Computed values

Calculations on the (110) surface of CsRbPtCl6 (space group F-43m) (7.4 Å film) with PBEsol yield an ionization potential of 6.8 eV.
With HSEsol, we obtain for an Al-on-Cr substitution in a sheet of CrGeTe3 (x_Al = 25%) a computed widest gap near the Fermi level of 1.177 eV, a computed gap between filled and empty levels of 1.177 eV, a net spin moment of the cell of 9 μB and a largest spin moment on one atom of 3.380 μB.
Calculations on the (100) CdMg5O6 surface (space group C2/m, no. 12) (13.9 Å thick) with PBE yield an electron affinity of 3.4 eV.
With PBEsol, we obtain for a neutral N vacancy in WN (space group P63/mmc) (32-atom cell) a mean outward shift of the defect site's first shell of neighbours of -0.034 Å and a largest shift of a host atom of 0.037 Å.
Calculations on the (100) surface of HfO2 (space group Pca21) (10.5 Å film) with HSE06@PBE yield an ionization potential of 8.3 eV.
With PBEsol, we obtain for a neutral Mn vacancy in CaMnSi (space group P4/nmm) (24-atom cell) a mean outward shift of the defect site's first shell of neighbours of -0.387 Å and a largest shift of a host atom of 0.520 Å.
With AM05, we obtain for TiGeSi (space group F222) a density of states within about 0.4 eV of the Fermi level of 0.363 states/eV per atom.
With AM05, we obtain for the (110) chalcopyrite silver gallium diselenide surface (8.6 Å thick) an ionization potential of 5.6 eV.
With PBEsol, we obtain for a (100)-oriented film of GeN2OSi (ca. 10 Å thick, in the ordered crystal's own setting) a lattice constant a of 5.001 Å, a lattice constant b of 5.406 Å, a mean distance to the nearest neighbour of 1.684 Å and a height between the outermost atoms of 8.062 Å.
Calculations on a (111) film of Fe3Pt (about 9 Å thick, with Ni for the outermost Fe) with PBEsol yield a density of states within about 0.2 eV of the Fermi level of 0.984 states/eV per atom, a spin polarisation near the Fermi level of -72.24 % and a largest spin moment on one atom of 2.915 μB.
Calculations on neutral antisite Se on the Te sublattice in a sheet of SeTeW (+1.2% equibiaxial in-plane strain on a 36-atom cell, with the pure elements as reservoirs) with PBEsol yield a formation energy of -0.8 eV.
Calculations on a neutral Ga vacancy in ordered ScIn0.5Ga0.5O3 (space group R3, no. 146) (supercell size: 40 atoms, reference: pure elements) with PBE (remark: doubtful: it includes the strain energy of another functional's geometry) yield a formation energy of 9.0 eV.
With PBEsol, we obtain for ordered Hf0.5Zr0.5Ge0.5Si0.5O4 (space group Pm, no. 6) a mean electron effective mass of 0.51 electron masses.
Calculations on Sb2Se2Te (space group R-3m, no. 166) (+3% biaxial strain in the (0001) plane, indexed on the ordered cell) with r2SCAN yield a computed widest gap near the Fermi level of 0.299 eV and a computed gap between filled and empty levels of 0.299 eV.
With PBE, we obtain for a Bi-on-Mn substitution in MgMnTe2 (space group P-4m2, no. 115) (on 1 of 8 sublattice sites) a lattice constant a of 4.580 Å, a lattice constant c of 6.378 Å, a mean distance from the doped site to its 4 nearest neighbours of 3.081 Å and a change in volume per atom of 2.437 %.
With PBEsol, we obtain for a (110) film of AlAs (about 14 Å thick) a computed band gap of 0.7 eV.
Calculations on a (100)-oriented film of AlLi2O4V (ca. 10 Å thick, in the ordered crystal's own setting) with PBEsol yield an ionization potential of 2.5 eV.
Calculations on Br9CsRb2Sn3 (space group P-3m1, no. 164) with PBE yield a volume of 41 Å³ per atom.
With PBE+D3(BJ), we obtain for a neutral In vacancy (site 2 of 3) in ordered In0.6Al0.4As0.8Sb0.2 (space group Cm, no. 8) (supercell size: 30 atoms, reference: pure elements) (remark: doubtful: it includes the strain energy of another functional's geometry) a formation energy of 2.5 eV.
Calculations on the (010) barium selenite surface (space group P21/m, no. 11) (8.5 Å thick) with PBEsol yield a surface energy of 0.5 J/m².
Calculations on a neutral N vacancy (next to 2 Hf and 4 Ti) in ordered Hf1.5Ti0.5CN (space group P4mm, no. 99) (32 atoms per supercell) with PBE yield a density of states within about 0.4 eV of the Fermi level of 0.251 states/eV per atom.
With PBEsol, we obtain for a Sn-on-Al substitution in AlMg (space group R-3m, no. 166) (on 1 of 16 sublattice sites) (remark: doubtful: it includes the strain energy of another functional's geometry) a substitution energy of -0.3 eV.
Experimentally, In (I4/mmm) has a mean surface energy of 0.63 J/m² (generally measured just below the melting point). Calculations on the (001) indium metal surface (space group I4/mmm, no. 139) (20.2 Å thick) with PBEsol yield a surface energy of 0.5 J/m².
Calculations on IrPtGe2 (space group Pmn21) with SCAN yield a computed band gap of 0.0 eV.